Calculated properties

Calculations on a 2D form of BiSbTe3 (space group R3m) (1-layer slab) with PBE+D3(BJ) yield an electron affinity of 4.2 eV.
Calculations on a sheet of HfSn2S5Se with GGA-PBEsol yield an electron affinity of 5.6 eV.
With HSE, we obtain for a (11-20)-oriented surface of In2AlAs3 (space group P3m1) (8.5-Å-thick slab) an electron affinity of 3.8 eV.
With GGA-PBE, we obtain for the (100) surface of HfO2 (space group P42/nmc) (5.4 Å film) an electron affinity of 2.2 eV. Experimentally, HfO2 (phase not stated) has an electron affinity of 2.7 eV.
Calculations on the (010) surface of InGaAl2N4 (space group Cm) (8.1 Å film) with GGA-PBEsol yield an electron affinity of 4.1 eV.
Calculations on a 2D form of As2Se3 (space group C2/m) (4-layer-thick film) with PBE+D3(BJ) yield an electron affinity of 4.5 eV.
Calculations on a (100)-oriented surface of RuGeS (space group Pmn2_1) (5.9-Å-thick slab) with r²SCAN yield an electron affinity of 4.5 eV.
Calculations on a 2D form of Hf2Zr2Se5S3 with HSE yield an electron affinity of 4.9 eV.
With r²SCAN, we obtain for a (010)-oriented surface of MgZn2O3 (space group Imm2) (4.9-Å-thick slab) an electron affinity of 3.7 eV.
Calculations on the (110) surface of cubic BAs (space group F-43m) (15.2 Å film) with GGA-PBE yield an electron affinity of 4.7 eV.
With optB86b-vdW, we obtain for a (11-20)-oriented surface of Cd2MgS3 (space group P3m1) (4.1-Å-thick slab) an electron affinity of 3.8 eV.
Calculations on a (110)-oriented surface of Ag4WO4 (space group I4/mmm) (9.9-Å-thick slab) with GGA-PBE yield an electron affinity of 3.8 eV.
With r²SCAN+D3(BJ), we obtain for a (0001)-oriented surface of hexagonal diamond (C) (H-passivated thin film, t = 6.2 Å) an electron affinity of 0.6 eV.
With GGA-PBEsol, we obtain for a (110)-cut slab of SnSeS (t_film ≈ 8 Å, surface ∥ parent {100}_cubic) an electron affinity of 5.1 eV.
Calculations on a (11-20)-oriented surface of In3P2As (space group P3m1) (8.5-Å-thick slab) with LDA yield an electron affinity of 4.3 eV.
Calculations on a (100)-oriented surface of cassiterite (SnO2) (12.0-Å-thick slab) with GGA-PBE yield an electron affinity of 6.6 eV. Experiment gives SnO2 (P42/mnm) an electron affinity of 4.8 eV.